Simulation summary

Compound  Space group  Method  Remark  Result
BaInSi  P63/mmc  DFT-r2SCAN  -  ε_2^inter(3 eV) 13; ε_2^inter(5 eV) 7.4
AuSnTe4  P2/m  r²SCAN+rVV10  -  reflectance dip wavelength 480 nm; reflectivity at the dip 36 %
Zr6CrSi2  P-62m  r²SCAN+SOC  -  orbital magnetic moment of chromium with spins along c -0.030 μ_B; orbital magnetic moment of chromium with spins along [210] -0.034 μ_B
CdO  R3m  DFT-r2SCAN  -  elastic constant C11 138 GPa; elastic constant C12 106 GPa; elastic constant C13 91.5 GPa; elastic constant C33 120 GPa; elastic constant C44 16.6 GPa; elastic constant C14 4.3 GPa
Ba8RhPtAu2  P2/m  DFT-r2SCAN  -  density of states at the Fermi level 0.47 per eV per atom
LaMg2Zn2Ga2  R-3m  DFT-r2SCAN  metallic, and in good metals electrons carry most of the heat  Pugh ratio (K/G) 1.25; speed of sound (longitudinal) 4.93 km/s; shear-wave speed c_s 3.07 km/s; mean sound velocity v_m 3.38 km/s; Debye characteristic temperature 368 K; lower limit of lattice thermal conductivity 0.82 W m-1 K-1
YbNi2F8  C2  r²SCAN+U  -  magnetic moment per atom 0.00 μB per atom
Ba2Sr3CaMg2Si4O16  P3m1  DFT-r2SCAN  -  average volume per atom 12.9 Å³/atom
SrBiIn2O6  R3  DFT-r2SCAN  -  number of 6s electrons per bismuth atom in filled states 1.5; occupied Bi 6s band centre relative to the VBM -8.86 eV; number of 6p electrons per bismuth atom in filled states 1.3; occupied Bi 6p band centre relative to the VBM -3.97 eV; number of 5s electrons per indium atom in filled states 0.6; occupied In 5s band centre relative to the VBM -5.46 eV
Hf2ZrIr  P4/mmm  DFT-r2SCAN  -  enthalpy of formation -0.51 eV atom⁻¹
Ta2FeNiSn2  I-42d  r²SCAN shifted to the HSE06 gap  -  computed absorption onset energy minus bandgap 0.82 eV; direct absorption edge (α = 10 μm⁻¹) 1.85 eV; optical absorption coefficient for vertical transitions at a wavelength of 589 nm 47 per μm; maximum theoretical PV efficiency for a 0.5-micrometer-thick absorber (direct absorption only) 12.0 %
Ge2VI6  C2/m  r²SCAN+U+rVV10  -  hole effective mass parallel to the layers 1.3 mₑ; m_h* (DOS) 1.2 mₑ; effective density of states in the valence band at room temperature 3.4e+19 cm⁻³; energy separation to the next valence band of the same spin 0.35 eV; depth of the opposite-spin valence-band top below the VBM 0.44 eV